{"formula": "CaLa₂Cu", "sg": "P4mm", "xc": "r2SCAN meta-GGA", "magnetization [T]": 0.056, "spin polarization ratio at the Fermi level [%]": -8}
{"formula": "Tl₃Cr₂PuTe₆", "sg": "C2/m", "xc": "r2SCAN+rVV10", "magnetization [T]": 0.35, "spin polarization ratio at the Fermi level [%]": 82}
{"formula": "elpasolite Cs₂KEuCl₆", "xc": "r2SCAN+rVV10", "magnetization [T]": 0.20}
{"formula": "Co₃Rh₂Pt₂", "sg": "C2/m", "xc": "r2SCAN meta-GGA", "magnetization [T]": 1.05, "spin polarization ratio at the Fermi level [%]": -51}
{"formula": "Cs₄La₃CeS₈", "sg": "R3̄m", "xc": "r2SCAN+rVV10", "magnetization [T]": 0.023}
{"formula": "La₂NiPt₄Sb₃", "sg": "P4̄m2", "xc": "r2SCAN meta-GGA", "magnetization [T]": 0.042, "spin polarization ratio at the Fermi level [%]": -13}
{"formula": "RhPd₂Cu", "sg": "R3m", "xc": "r2SCAN meta-GGA", "magnetization [T]": 0.32, "spin polarization ratio at the Fermi level [%]": -21}
{"formula": "PbYb₂S₄", "sg": "Pnma", "xc": "r2SCAN+rVV10", "magnetization [T]": 0.056, "spin polarization ratio at the Fermi level [%]": -98}
{"formula": "η-Zr₃V₃N", "xc": "r2SCAN meta-GGA", "magnetization [T]": 0.009, "spin polarization ratio at the Fermi level [%]": -35}
{"formula": "SrCaIr4", "sg": "F-43m", "xc": "r2SCAN meta-GGA", "magnetization [T]": 0.099, "spin polarization ratio at the Fermi level [%]": 4}
{"formula": "La₂NbIr₄Si₃", "sg": "P4̄m2", "xc": "r2SCAN meta-GGA", "magnetization [T]": 0.021, "spin polarization ratio at the Fermi level [%]": 5}
{"formula": "GdTa₇O₁₉", "sg": "P6̄c2", "xc": "r2SCAN meta-GGA", "magnetization [T]": 0.24}
{"formula": "GdCoOs", "sg": "Imma", "xc": "r2SCAN meta-GGA", "magnetization [T]": 1.27, "spin polarization ratio at the Fermi level [%]": 40}
{"formula": "ZrCrAs", "sg": "P6̄2m", "xc": "r2SCAN meta-GGA", "magnetization [T]": 0.58, "spin polarization ratio at the Fermi level [%]": 66}
{"formula": "CoPt", "sg": "R3̄m", "observed": "CoPt (L1_0, P4/mmm): saturation magnetisation 1.01 T (298 K)", "xc": "r2SCAN meta-GGA", "magnetization [T]": 0.97, "spin polarization ratio at the Fermi level [%]": -55}
{"formula": "CsK₂PuBr₆", "sg": "P2₁/c", "xc": "r2SCAN+U", "magnetization [T]": 0.14}